Simulation summary

r2SCAN+rVV10 run on NaLaNiCuAs₂ (P3m1), superlattice period 1 + 1 finished: E_form = -0.8 eV/atom
r2SCAN meta-GGA run on CdSnSe (Cmme) finished: E_form = -0.2 eV/atom
TM run on Heusler FeCo₂Ge (Fm3̄m) finished: near-Fermi-level density of states (DOS, window half-width ≈ 0.4 eV) = 0.820 states/eV per atom, electron spin polarization in an energy window around EF = -58.68 %, maximum local spin moment = 2.949 μ_B
EAM (force field) run on CoAgCu₄ (C2/m), superlattice period 2 + 2 finished: GH = 29.57 GPa, Hill-averaged Young's modulus = 82.27 GPa, isotropic Poisson ratio (VRH) = 0.391, speed of sound (longitudinal, polycrystalline) = 4.282 km s⁻¹, isotropic aggregate VS = 1.811 km s⁻¹, ΘD (elastic) = 259.8 K
r2SCAN meta-GGA run on MnCoSi (P6₃/mmc) (remark: doubtful) finished: E_form = -0.4 eV/atom
PET-OMat-S (machine-learned potential) run on La₂NiPtCu₄ (Pm), superlattice period 1 + 1 finished: E_form = -0.4 eV/atom
EAM (force field) run on TaPd₂Ni (I4/mmm) (remark: doubtful: it relaxed to a cell whose proportions differ from the given one's by over 8%) finished: cell volume per atom = 15 Å3/atom
TASK run on NbRu₂Ti (P4/mmm) finished: near-Fermi-level density of states (DOS, window half-width ≈ 0.4 eV) = 1.032 states/eV per atom
HSE06 hybrid DFT run on Ag₄SiGeS₂Te₄ (Cm), superlattice period 1 + 1 finished: calculated energy gap = 0.9 eV
PET-OMat-S (machine-learned potential) run on potassium gallium disulfide (C2) finished: cell volume per atom = 32 Å3/atom
r2SCAN meta-GGA run on Mo₄Ir₂PtAg (Pmm2) finished: lattice parameter a = 2.753 Å, b-axis length = 4.475 Å, c-axis lattice parameter = 9.829 Å, calculated density = 14.69 g/cm^3, nearest-neighbor distance averaged over all atoms = 2.743 Å, average nearest-neighbor distance around Mo (CN = 12) = 2.776 Å
GGA-PBEsol run on delta1-molybdenum mononitride finished: E_form = -0.5 eV/atom; vs observed: MoN (phase not stated): formation enthalpy = -70 kJ/mol, or -0.363 eV/atom